| Compound | Case | Method | Remark | ω_harm [cm-1] |
|---|---|---|---|---|
| alpha-cristobalite SiO2 (101) surface carrying 4.9 × 10¹⁴ single silanols/cm² | band of the O-H stretch of weakly hydrogen-bonded OH bonded to Si (the lower in wavenumber of 2 such; one mode per cell) at the reacting site after the step Hf-O-H* + HfCl4 → Hf-O-HfCl3* + HCl (earlier: HfCl4 binds at O-H and loses Cl as HCl, then H2O replaces the grafted group's Cl with OH, releasing HCl (three times)), A_cell = 1.6 nm² | PBEsol | such values missed their lab check in r2SCAN+rVV10; the product may have lower forms | 3403 |
| hydrogen-terminated silicon (100)-(2×1) with one hydrogen atom at each end of every dimer | band of the symmetric Si-O stretch of O bonded to C and Si (mixed with the Si-C stretch of CH2 bonded to C and Si; one mode per cell) at the reacting site after the step Si-H* + Si(nPr)(OMe)3 → Si-Si(nPr)(OMe)2* + MeOH, A_cell = 1.2 nm² | rev-vdW-DF2 | the product may have lower forms | 736 |